Simulation summary

[MACE-MPA-0 (machine-learned potential)] InCu2GaO4 [P-3m1, No. 164]: shear modulus (Hill average) = 43.81 GPa, Young's modulus (Hill average) = 118.1 GPa, elastic constant C11 = 176.9 GPa, elastic constant C12 = 83.60 GPa, elastic constant C13 = 87.23 GPa, elastic constant C33 = 336.9 GPa
[SevenNet-l3i5 (machine-learned potential)] Sn2CGe [P-4m2]: shear modulus (Hill average) = 14.74 GPa, Young's modulus (Hill average) = 41.38 GPa, elastic constant C11 = 81.01 GPa, elastic constant C12 = 65.11 GPa, elastic constant C13 = 63.47 GPa, elastic constant C33 = 103.8 GPa